When amorphous SiO2/predominantly crystalline HfO2 with an oxide layer of 75% cesium and 25% lead is calculated with r2SCAN (remark: a learned potential made the glass), the added thickness is 3.715 Å and the energy per cation from its crystalline oxide is -1.425 eV.